Computed values

orthorhombic CoFe2N [C2221] by r2SCAN → maximum local magnetic moment 2.58 μB, magnetization 0.00 T, absolute value of the spin polarization at EF 0.0 %, min(E_non-FM) − EFM -33 meV per magnetic atom
monoclinic Mn3Cd2O8 [C2/m] by PBE → maximum local magnetic moment 2.43 μB, magnetization 0.00 T, min(E_non-FM) − EFM -12 meV per magnetic atom
monoclinic PdMnAs [P21/m] by r2SCAN → maximum local magnetic moment 3.66 μB, magnetization 0.00 T, absolute value of the spin polarization at EF 0.0 %, min(E_non-FM) − EFM -94 meV per magnetic atom
orthorhombic GaMnAg2Te4 [Pmn21] by r2SCAN → maximum local magnetic moment 4.40 μB, magnetization 0.00 T, absolute value of the spin polarization at EF 0.0 %, min(E_non-FM) − EFM -30 meV per magnetic atom